{"compound": "orthorhombic N13 Ta8", "space_group": "No. 38", "method": "DFT-r2SCAN", "ΔEf [eV atom⁻¹]": -1.24}
{"compound": "monoclinic Ga1 Mg2 Se12 Zn9", "space_group": "No. 6", "method": "r²SCANh", "ΔEf [eV atom⁻¹]": -0.93}
{"compound": "tetragonal Ge1 P3 Si2", "space_group": "No. 83", "method": "DFT-r2SCAN", "ΔEf [eV atom⁻¹]": -0.13}
{"compound": "AgIn2O4", "space_group": "Fd-3m", "method": "DFT-r2SCAN", "ΔEf [eV atom⁻¹]": -1.22}
{"compound": "β-CrAsO4", "method": "DFT-r2SCAN", "ΔEf [eV atom⁻¹]": -1.77, "measured": "CrAsO4 (phase not stated): formation enthalpy = -1062.1 kJ/mol (298.15 K)"}
{"compound": "triclinic F40 Li1 Ni7 Ti1 Y7", "space_group": "No. 1", "method": "DFT-HSE06", "ΔEf [eV atom⁻¹]": -3.48}
{"compound": "orthorhombic Mn1 O6 Ti2", "space_group": "No. 70", "method": "r²SCAN+U", "ΔEf [eV atom⁻¹]": -2.77}
{"compound": "triclinic Cu1 Li15 Ni4 O32 P8", "space_group": "No. 1", "method": "r²SCAN+U", "ΔEf [eV atom⁻¹]": -2.38}
{"compound": "VRh4Cd4Zn", "space_group": "Cmmm", "method": "DFT-r2SCAN", "ΔEf [eV atom⁻¹]": -0.30}
{"compound": "ScTi4N6", "space_group": "Cmcm", "method": "DFT-r2SCAN", "ΔEf [eV atom⁻¹]": -1.85}
{"compound": "triclinic Gd1 Na1 O48 V16 Zn6", "space_group": "No. 1", "method": "r²SCANh", "ΔEf [eV atom⁻¹]": -2.43}
{"compound": "Ag3Ti2S6", "space_group": "R-3", "method": "r²SCAN+rVV10", "ΔEf [eV atom⁻¹]": -0.70}